DFT results

Q: What does DFT-r2SCAN give for Sc<sub>3</sub>Cu<sub>2</sub>Cd (space group P4/mmm)?
A: The worst-axis resistivity scaling figure of merit ρ<sub>0</sub> × λ is 11.4 ×10⁻¹⁶ Ω m².

Task: estimate the DFT-r2SCAN result for MgGaSn (space group P-1).
Answer: worst-axis resistivity scaling figure of merit ρ<sub>0</sub> × λ 19.9 ×10⁻¹⁶ Ω m²

Task: estimate the DFT-r2SCAN result for MgNi<sub>3</sub>In<sub>2</sub> (space group P6/mmm).
Answer: worst-axis resistivity scaling figure of merit ρ<sub>0</sub> × λ 23.2 ×10⁻¹⁶ Ω m²

Q: What does DFT-r2SCAN give for Mg<sub>2</sub>RhGa<sub>3</sub> (space group C2/c)?
A: The worst-axis resistivity scaling figure of merit ρ<sub>0</sub> × λ is 26.8 ×10⁻¹⁶ Ω m².